[hybrid DFT (HSE06)] CaZnSi (P6₃/mmc), neutral Zn on the Ca site (Zn_{Ca}), 24-atom supercell (remark: doubtful: the average over energy may be far from the value at the Fermi level itself, and can even change the other way): density of electronic states g(E) within roughly 0.4 eV on either side of the Fermi level = 0.130 states/eV per atom